Computed values

GeZr₂SiO₈ (Imm2) by r²SCANh (remark: doubtful: it includes the strain energy of another functional's geometry) → relative energy taking the Cmm2 atomic ordering with 60% unlike-species pairs as zero 6.143 meV/atom